First-principles data

formula & space group & system & method & result & experiment \\
\hline
TmCuO3 & R3c & - & DFT-r2SCAN & ρ 8.71 g/cm³; decomposition energy (negative if stable) 94 meV per atom & - \\
Hf2Al3 & Fdd2 & - & PBEsol, at 300 K with vibrations & mean atomic volume at T = 300 K from the PBEsol functional with lattice vibrations 17.92 A^3/atom & - \\
CsBr2F & P4/nmm, no. 129 & - & r²SCAN+rVV10 & heat of formation -1.51 eV per atom & - \\
dolomite-type BaTi(BO3)2 & R-3, no. 148 & - & DFT-r2SCAN & computed band-gap energy 2.91 eV & - \\
Be7NbO9F & P2, no. 3 & - & DFT-r2SCAN & computed band-gap energy 1.68 eV & - \\
BiNbO2Cl4 & Pm, no. 6 & - & r²SCAN+rVV10 & total magnetic moment per atom 0.00 μB/atom & - \\
rhombohedral KIO3 & R3m, no. 160 & - & DFT-HSE06 & computed minimum direct energy gap 3.95 eV; computed energy gap including spin-orbit interaction 3.76 eV; ρ 3.85 g/cm³; decomposition energy (negative if stable) 7 meV per atom & KIO3 (P1): optical gap 4.02 eV (single crystal, 298 K, optical absorption edge); KIO3 (monoclinic): density 3.93 g/cm³ (305 K) \\
RbLiBr2 & Cmc2_1, no. 36 & - & r²SCAN, of the electrons alone, at long wavelengths & n 1.610; birefringence magnitude 0.002 & - \\
PtSe2 & P6_3mc, no. 186 & - & DFT-HSE06 & computed minimum direct energy gap 1.27 eV & - \\
AlVO4 & P2/c, no. 13 & - & r²SCAN+rVV10 & static relative permittivity 31.1 & - \\
Na2(BF4)(BH4) & P1, no. 1 & gap: G0W0, wavelength: 157, thickness: 500 & G₀W₀@r²SCAN & computed G0W0 band gap to which the spectrum is shifted 10.73 eV & - \\
ZnAu2SiSe4 & I-4, no. 82 & - & r²SCAN+rVV10 & mean atomic volume 23.4 A^3/atom & - \\
Sb2Te3 & P-3m1, no. 164 & - & DFT-r2SCAN & heat of formation -0.13 eV per atom & Sb2Te3 (trigonal, R-3m): formation enthalpy -0.118 eV/atom \\
NaCaC2 & Imm2, no. 44 & - & DFT-PBEsol & ω_log 24.9 meV; λ⟨ω²⟩ 476 meV² & - \\
Ga3AlN4 & Pmm2, no. 25 & - & DFT-HSE06 & heat of formation -0.78 eV per atom & - \\
Hf2BTe & P63/mmc & - & isotropic Eliashberg theory in PBEsol & isotropic Eliashberg T_c 0.8 K & - \\